{"formula": "Ba2TeCl2", "sg": "P-3m1, No. 164", "xc": "GLLB-SC", "hole mass (harmonic mean over directions) [m_e]": 1.938}
{"formula": "Sr2Ca2Bi2S", "sg": "I4/mmm", "xc": "mBJ", "hole mass (harmonic mean over directions) [m_e]": 0.366}
{"formula": "HgCs2Rb2P2", "sg": "R-3m, No. 166", "xc": "DFT (PBEsol)", "hole mass (harmonic mean over directions) [m_e]": 1.851, "shear modulus (Hill average) [GPa]": 7.04, "Young's modulus (Hill average) [GPa]": 18.21, "elastic constant C11 [GPa]": 25.44, "elastic constant C12 [GPa]": 10.72}
{"formula": "ZnCa2NAs", "sg": "P2_1/m, No. 11", "xc": "PBEsol+D3(BJ)", "hole mass (harmonic mean over directions) [m_e]": 0.193}
{"formula": "CsScSTe", "sg": "R3m", "xc": "DFT (PBEsol)", "hole mass (harmonic mean over directions) [m_e]": 0.326, "shear modulus (Hill average) [GPa]": 24.22, "Young's modulus (Hill average) [GPa]": 60.59, "elastic constant C11 [GPa]": 70.60, "elastic constant C12 [GPa]": 21.14}
{"formula": "TaNa2SBr5", "sg": "I4mm, No. 107", "xc": "r2SCAN+rVV10", "remark": "doubtful", "hole mass (harmonic mean over directions) [m_e]": 1.220}
{"formula": "Zn5MgS2Se2Te2", "sg": "P1, No. 1", "xc": "r2SCAN+D4", "remark": "doubtful", "hole mass (harmonic mean over directions) [m_e]": 0.345}
{"formula": "CaPtAs2O8", "sg": "C2/m", "xc": "DFT-LDA", "remark": "doubtful", "hole mass (harmonic mean over directions) [m_e]": 2.574}